Computed values

Compound	Space group	Case	Method	Remark	Result
baddeleyite (zirconia)	-	niobium dopant on a zirconium site next to fluorine in an interstitial position, charge -2, spin 1, about C1 symmetry, nucleus: Zr with 7 O at 2.03 to 2.30 Å, 3.39 Å from the atom with the most spin	r2SCAN on HSE06 geometries	not checked against measurements; the sign means little, as η is near 1	C_Q(⁹¹Zr) 33.5 MHz
InAlP2:Zn (P-4m2, [Zn] = 3.4×10²⁰ cm⁻³, 3.12% of In sites)	-	neutral dopants arranged periodically in an ordered alloy, fixed undoped r2SCAN cell, without spin-orbit interaction	TASK on r2SCAN geometries	the same calculation in HSE06 missed its lab check	optical effective mass m*_opt (undoped host, rigid bands, same hole concentration) 0.580 mₑ; unscreened plasma energy E_p for an equal density of holes in the frozen band structure of the undoped crystal 0.899 eV
bare TiN(100)	-	S atom (in FS; bonded to F, and to 2 Ti of the surface) of reacted SF4 (split into FS (on Ti) and 3 × F (on Ti)), coverage 0.86 per nm²	r2SCAN ΔSCF on r2SCAN+rVV10 geometries	not checked against measurements; other products may be lower	XPS chemical shift of S 2p3/2 vs. S bonded to 4 F in SF4(g) (adsorbate-free surface work function added) -11.99 eV; sulfur 2p3/2 chemical shift (initial-state part, relative to sulfur bonded to 4 F in SF4 vapour, after adding the work function of the surface without adsorbates) -7.66 eV; final-state (FS) term of the S 2p3/2 CLS (ref. S bound to 4 F in SF4 gas, adsorbate-free surface WF added) -4.33 eV
the reaction AlCl* → Al* + Cl* on Al/Rh-terminated RhAl(110) precovered with 8.9 O per nm²	-	1.01 nm² cell	harmonic transition-state theory on r2SCAN+rVV10//rev-vdW-DF2	the same calculation in rev-vdW-DF2 missed its lab check on clean surfaces' barriers; the surface itself rearranges; the layer rearranges into a higher form than its reference, and a lower one may exist; the saddle has no imaginary mode on a rigid slab; may include a further rebuilding of the surface	log10(k_1/s⁻¹), forward step, T = 200 °C -2.6; log10(k_1/s⁻¹), forward step, T = 300 °C 0.1; log10(k_1/s⁻¹), forward step, T = 400 °C 1.9
an O vacancy near the interface of amorphous Al2O3 on β-Ga2O3(-201)	-	1.4 Å into the amorphous Al2O3 from interface 1, total charge +2, reaction: H in the O vacancy + H on a nearby anion → the vacancy + H2	r²SCAN	one path at one site in one model; not checked against measurements	E_a (forward) 1.17 eV; reverse barrier 0.56 eV; energy change of the reaction (products minus reactants) 0.61 eV
zinc-blende GaAs	F-43m	B on Ga's site next to Sn on Ga's site, charge +1	r²SCAN	-	Bader charge of one As atom 4.4 Å from the defect center -0.66 e; mean QTAIM charge q(Ga) of 4 atoms 5.2 Å from the centre of the defect 0.66 e; Bader charge of one Ga atom 5.9 Å from the defect center 0.66 e
reaction Ru(acac)3* → Ru(CH3C(O)CC(CH3)O)(acac)2* + H* on Al-terminated RuAl(100) precovered with 2.5 CH3 per nm²	-	1.61 nm² cell, acac: acetylacetonate	harmonic transition-state theory on RPBE//rev-vdW-DF2	may be too fast, as any rise to the separated fragments isn't counted	log10(k_1/s⁻¹), forward step, T = 200 °C -13.7; log10(k_1/s⁻¹), forward step, T = 300 °C -9.1; log10(k_1/s⁻¹), forward step, T = 400 °C -5.9
diamond-cubic Ge	Fd-3m	Ga on Ge's site next to a vacancy of Ge, at the measured lattice, charge 0, spin 1/2, about Cs symmetry, nucleus: Ge with 4 Ge at 2.45 to 2.46 Å, 4.15 Å from the atom with the most spin, mean of 2 alike	DD-PBE0 on HSE06 geometries	sensitive to the k-mesh	integrated spin magnetization in the atom's Voronoi volume 0.031 electrons